{"formula": "WOF4 adsorbed on hydroxylated α-cristobalite SiO2(101) with 4.9 single Si–OH groups per nm²", "case": "adsorbed as the whole molecule, 0.61 per square nanometre", "xc": "HSE06-D3//r2SCAN+rVV10", "remark": "the same calculation in r2SCAN+rVV10 missed its lab check", "adsorption energy (negative if bound) [eV]": -1.09}
{"formula": "Hf(NMe2)4 adsorbed on aminated monoclinic HfO2(001), with 3.8 bridging NH2 and 3.8 bridging OH per nm²", "case": "coverage 0.95 per nm², intact", "xc": "rev-vdW-DF2//r2SCAN+rVV10", "remark": "not checked against measurements; the surface is metastable, as it has a lower form; at best metastable, as a reacted form is lower in r2SCAN+rVV10", "adsorption energy (negative if bound) [eV]": -0.96}
{"formula": "Rh(acac)3 on hydroxylated α-Al2O3(0001) (15.3 bridging OH/nm²)", "case": "adsorbed as the whole molecule, 0.73 per square nanometre", "xc": "HSE06-D3//r2SCAN+rVV10", "remark": "not checked against measurements", "adsorption energy (negative if bound) [eV]": -1.05}
{"formula": "GaCl3 on Si(100)-(2×1) bearing an OH–H pair on every dimer in the same-side (non-alternating) arrangement along the row", "case": "adsorbed as the whole molecule, 0.85 per square nanometre", "xc": "r2SCAN+rVV10", "remark": "not checked against measurements; counts from the monomer, though the vapour can be largely dimers", "adsorption energy (negative if bound) [eV]": -1.54}
{"formula": "SiH2(NMe2)2 adsorbed on bare cubic TaN(100), distorted", "case": "adsorbed as the whole molecule, 0.65 per square nanometre", "xc": "rev-vdW-DF2", "remark": "the same calculation in r2SCAN+rVV10 missed its lab check; the thin slab distorts; the surface is metastable, as it has a lower form", "adsorption energy (negative if bound) [eV]": -2.66}
{"formula": "PhMe adsorbed on Mo(110)", "xc": "rev-vdW-DF2", "remark": "this method missed its lab check", "adsorption energy (negative if bound) [eV]": -2.58, "formation energy (against CH4(g) and H2(g)) [eV]": 4.30}
{"formula": "BuPO3H2 adsorbed on Ru(0001), with a quarter layer of O in hcp hollows (2×2)", "case": "coverage 0.57 per nm², intact", "xc": "rev-vdW-DF2", "remark": "not checked against measurements", "adsorption energy (negative if bound) [eV]": -1.95}
{"formula": "O3 on chlorinated r-TiO2(110) with terminal and bridging Cl densities of 2.6 and 2.6 nm⁻²", "case": "adsorbed as the whole molecule, 0.87 per square nanometre", "xc": "r2SCAN+rVV10", "remark": "not checked against measurements; depends on the slab's thickness", "adsorption energy (negative if bound) [eV]": -0.91}
{"formula": "H2O adsorbed on Co(0001), with a full layer of H in fcc hollows", "case": "coverage 1.19 per nm², intact", "xc": "r2SCAN+rVV10", "remark": "not checked against measurements", "adsorption energy (negative if bound) [eV]": -0.16}
{"formula": "Cl adatom on W(110)", "xc": "rev-vdW-DF2", "remark": "this method missed its lab check", "adsorption energy (negative if bound) [eV]": -4.26, "formation energy (against HCl(g) and H2(g)) [eV]": -1.99}